Calculated properties

optB88-vdW gives TaMo8 (I4/mmm) (at 4.5 GPa) a volume of 15.9 A^3/atom.
DFT (r2SCAN) predicts that SnGe3Si6 (I-4m2) has a volume of 22.2 A^3/atom.
PET-OMat-S (machine-learned potential) gives ScTiNi4Al2 (P4/mmm) a volume of 13.3 A^3/atom.
DFT (PBEsol) gives PtAg3 (Pm-3m) (+1% biaxial strain in the (111) plane) a volume of 16.3 A^3/atom.
DFT (PBEsol) predicts that Ti2TaMo3 (Cmm2) has a volume of 15.8 A^3/atom.
r2SCAN-L gives CuAu2InSb2 (P-4m2) a volume of 23.3 A^3/atom.
r2SCAN+rVV10 predicts that Ca3GaO (Pm-3m) (-0.8% biaxial strain in the (001) plane) (remark: doubtful: the k-mesh, or the interpolation on it, may be too coarse) has a volume of 21.5 A^3/atom.
DFT (PBEsol) gives ZrRhPdCu (Pmmm) a volume of 14.8 A^3/atom.
DFT (PBEsol) gives Cu2CdSiS3Se (Cm) a volume of 19.4 A^3/atom.
hybrid DFT (HSE06) gives GaAl3P3Sb (Cm) a volume of 22.5 A^3/atom.
r2SCAN+rVV10 gives Ba2NiZn (R3m) a volume of 34.7 A^3/atom.
DFT (r2SCAN) gives K2BaMo2O8 (R-3m) (+1% uniaxial strain along [1-100]) a volume of 17.2 A^3/atom.
hybrid DFT (HSE06) predicts that In4Al2PAs5 (P3m1) has a volume of 26.1 A^3/atom.
optPBE-vdW predicts that MgTaIrZn (F-43m) has a volume of 16.0 A^3/atom.
hybrid DFT (HSE06) predicts that V6PtNi (Pm-3) has a volume of 12.9 A^3/atom.
PET-MAD-S 1.6 (machine-learned potential) gives HfMoN2 (P-6m2) a volume of 12.6 A^3/atom.
DFT (PBEsol) predicts that PdNiAgIn2 (P3m1) (at 4 GPa) has a volume of 17.2 A^3/atom.
r2SCAN+SOC gives Sn4SiGe3 (R3m) a volume of 28.5 A^3/atom.
mBEEF gives Ti4BN3 (Pm-3m) a volume of 9.8 A^3/atom.
r2SCAN+D3(BJ) gives Rh2CdMg3 (Cmmm) a volume of 15.9 A^3/atom.
r2SCAN+rVV10 gives HfZrNiS4 (Cm) a volume of 18.8 A^3/atom.
DFT (PBEsol) gives NaGeP (R3m) a volume of 21.4 A^3/atom.
PBEsol+U predicts that Ag2ZnSiS2Se2 (C2) has a volume of 21.5 A^3/atom.
r2SCAN+rVV10 predicts that Ni3InSn2 (Cmmm) has a volume of 16.8 A^3/atom.